Compound  Symmetry  Case  Theory  Remark  Result
one additional O atom incorporated in an amorphous Ru50Ta50 matrix  -  in one cell, at the most stable site, with nearby atoms Ta 2.07, Ta 2.11, Ta 2.12, Ta 2.27, Ta 2.29 Å away  r2SCAN meta-GGA  a learned potential made the glass  Bader charge of O -1.38 e; rough partial volume of O 7.2 Å³; largest displacement of a host atom (one of Ta) 0.41 Å
a-In–Ga–Zn–O with cation ratio In:Ga:Zn = 1:3:6  -  Zn atom (neighbours O at 1.88, 1.96, 2.03 and 2.06 Å; nearest metal Zn at 2.80 Å; 2.29 Å from the defect) at an O vacancy (charge +1; the missing O was bonded to 1 Ga and 3 Zn; nearest metals Zn at 1.8 Å, Zn at 2.1 Å, Zn at 2.3 Å, Ga at 2.7 Å and Zn at 2.9 Å)  r2SCAN meta-GGA  a learned potential made the glass; this form is never the stable one in HSE06  net s spin on the atom (in its PAW sphere) -0.001 electrons; net p spin on the atom (in its PAW sphere) -0.001 electrons; net d spin on the atom (in its PAW sphere) 0.004 electrons
a-In–Ga–Zn–O with cation ratio In:Ga:Zn = 1:1:2  -  H atom (of a hydroxyl; nearest O at 0.996 and 1.70 Å; its O has Zn at 1.95 Å (which has 4 O), Zn at 2.13 Å (4 O), In at 2.22 Å (6 O)) at interstitial H (charge -1; as a hydroxyl; nearest metals Zn at 2.3 Å, Zn at 2.4 Å, In at 2.5 Å, Ga at 2.6 Å and Ga at 2.8 Å)  LAK on r²SCAN geometries  such values missed their lab check, which had only other elements; a learned potential made the glass; it may ionize in a larger cell; metals trap two of the electrons, and in HSE06 such forms are almost never as stable as charge +1  quadrupole coupling C_Q of ²H 0.197 MHz; field-gradient asymmetry η 0.07
Ir self-adatom on Ir(111) with 25 at.% Pd in the outermost layer  -  -  transition-state theory on PBEsol with r²SCAN+rVV10's prefactor  not checked against measurements; the added element's arrangement is assumed  rate per path of hopping in the easiest direction (25 °C) 3.8e-10 s⁻¹; rate per path of hopping in the easiest direction (100 °C) 9.6e-06 s⁻¹; rate per path of hopping in the easiest direction (250 °C) 1.0 s⁻¹; rate per path of hopping in the easiest direction (400 °C) 610 s⁻¹
the reaction Ti(N(CH3)2)* + H* → Ti* + HN(CH3)2* on Al-terminated Al3Ti(110)  -  -  rev-vdW-DF2  this method puts whole depositions too far uphill; the program warned about an electronic state  reaction energy (each species adsorbed separately) 0.57 eV
wurtzite CdS  No. 186  As dopant on a Cd site (As_Cd)  HSE06 hybrid DFT  -  highest stable charge 3 e; lowest stable charge 0.00 e
H⁺ release from aqueous [Ga(C6H4O2)(H2O)4]⁺ to form dissolved [Ga(C6H4O2)(OH)(H2O)3]  -  ligand, in any protonation state: catecholate  r²SCAN-D4/SMD//B3LYP-D4 with no outer waters and a literature proton hydration energy  the same calculation in ωB97M-V/SMD missed its lab check; the method's mean absolute error on like measurements is 4.0 log units  pKa at 25 °C 1.5
a-InGaZnO4 obtained at a quenching rate of 3 K ps⁻¹  -  Zn atom (bonded to 4 O; 2.66 Å from the defect) at interstitial H (charge -1; as H on metal; nearest metals Ga at 1.6 Å, Zn at 1.8 Å, Zn at 2.5 Å, Ga at 2.6 Å and Zn at 2.7 Å)  LAK on r²SCAN geometries  such values missed their lab check; a learned potential made the glass; usually not the lowest form at this charge  quadrupole coupling C_Q of ⁶⁷Zn -27.5 MHz
amorphous Ta2O5 (4.7 OH/nm²) after the reaction Mo(CO)6 → Mo(CO)5* + CO  -  reaction Mo(CO)5* + H2 → Mo(CO)5(H2) (which leaves the surface), lateral cell area 1.27 nm², under 10 Pa of gas  transition-state theory on r²SCAN+rVV10  not checked against measurements; one patch of a glass that a learned potential made; the slab has a lower form  log10 of the net rate per site in s⁻¹, ignoring competing reactions (150 °C) -3.6; log10 of the net rate per site in s⁻¹, ignoring competing reactions (250 °C) -1.9; log10 of the net rate per site in s⁻¹, ignoring competing reactions (350 °C) -0.8; log10 of the net rate per site in s⁻¹, ignoring competing reactions (450 °C) 0.0
one Sb atom on substrate-free monolayer 1H-WSe2 with one vacant W site  -  -  rev-vdW-DF2 on r²SCAN+rVV10 geometries  not checked against measurements; assumes that the spin changes freely; leaving the opening costs more  barrier to pass through the sheet from its deepest site 2.43 eV
gaseous tBuI  -  name: tert-butyl iodide  ωB97X-D3(BJ)  -  zero-point energy 3.333 eV
acetylacetone (enol) adsorbed on TiN(111), with a full layer of O in the places of the next N, and H on one O in three  -  molecular adsorption, coverage 1.08 nm⁻²  RPA@PBEsol//r²SCAN+rVV10  not checked against measurements; an idealized termination  adsorption energy (negative if bound) -0.90 eV